DFT results

SrGeCrNbO₆ (F4̄3m) was studied in DFT (r2SCAN), where its total magnetic moment per atom equals 0.30 μB/atom. Within DFT (r2SCAN), V₂ReO₆ (P4₂/mnm) is found to have a total magnetic moment per atom of 0.56 μB/atom. EuBi₃ (P4/mmm) (under biaxial strain of -1.5% in the (001) plane) was studied in DFT (PBEsol), where its total magnetic moment per atom equals 0.00 μB/atom. Within DFT (r2SCAN), Ni₆GaAl (P4/mmm) (P = 1.5 GPa) is found to have a total magnetic moment per atom of 0.22 μB/atom. Within DFT (PBEsol), MnFeSn₄ (I422) is found to have a total magnetic moment per atom of 0.66 μB/atom. 1T-chromium diselenide was studied in hybrid DFT (HSE06), where its total magnetic moment per atom equals 0.79 μB/atom. Within LAK, PtNi₂ (I4/mmm) (at the lattice parameters of FeNi₂) is found to have a total magnetic moment per atom of 0.62 μB/atom. AgRu₃ (Pm3̄m) was studied in DFT (PBEsol), where its total magnetic moment per atom equals 0.39 μB/atom. YVAs₂ (P4/mmm) (under biaxial strain of +1.5% in the (001) plane) was studied in DFT (LDA), where its total magnetic moment per atom equals 0.00 μB/atom. Within DFT (LDA), stannite-type copper iron tin selenide (+1.5% equibiaxial strain in (001), other strain components zero) is found to have a total magnetic moment per atom of 0.00 μB/atom. L12 trinickel aluminide (+2.4% strain along the [001] axis, no transverse cell relaxation) was studied in DFT (PBEsol), where its total magnetic moment per atom equals 0.17 μB/atom. In experiments on unstrained Ni3Al (L12, Pm-3m), the saturation moment per atom is 0.0575 μB. A nanosheet of manganese difluoride was studied in hybrid DFT (HSE06), where its total magnetic moment per atom equals 1.67 μB/atom. Within DFT (r2SCAN), Li2CoCrF7 (C2/m) is found to have a total magnetic moment per atom of 0.27 μB/atom. elemental iron (I4/mmm) (under biaxial strain of -3% in the (100) plane) was studied in DFT (r2SCAN), where its total magnetic moment per atom equals 0.00 μB/atom. In the lab, Fe (bct, I4/mmm) shows a saturation moment per atom of 2.2 μB (40 K, 0.8 nm film on MgO(001), Au capped, polarised neutron reflection). FeCo₂O₄ spinel was studied in DFT (PBE), where its total magnetic moment per atom equals 0.57 μB/atom. Measurements on FeCo2O4 (Fd-3m) find a saturation moment per atom of 0.14 μB (spinel, 0 K). RhCoCuNi (Cm) was studied in AM05, where its total magnetic moment per atom equals 0.80 μB/atom. Ce₂BiO₂ (I4/mmm) (under biaxial strain of +1.5% in the (100) plane) was studied in DFT (PBEsol), where its total magnetic moment per atom equals 0.23 μB/atom. Co₂AgCu (P6̄m2) was studied in SCAN, where its total magnetic moment per atom equals 0.91 μB/atom. NaMnMo₂O₈ (C2/c) was studied in DFT (r2SCAN), where its total magnetic moment per atom equals 0.33 μB/atom. Within DFT (PBE), CoNiCu (Imm2) (under biaxial strain of +3% in the (100) plane) is found to have a total magnetic moment per atom of 0.77 μB/atom. FePtCo6 (P4/mmm) was studied in RPBE, where its total magnetic moment per atom equals 1.61 μB/atom. Bi₂FeAlO₆ (R3) was studied in DFT (r2SCAN) (remark: not the ground state), where its total magnetic moment per atom equals 0.50 μB/atom. Within DFT (r2SCAN), W₂IrCo₅ (Amm2) (at the lattice parameters of Ta₂IrCo₅) is found to have a total magnetic moment per atom of 0.44 μB/atom. VWS₃Se (P3m1) was studied in PBE+D3(BJ), where its total magnetic moment per atom equals 0.12 μB/atom.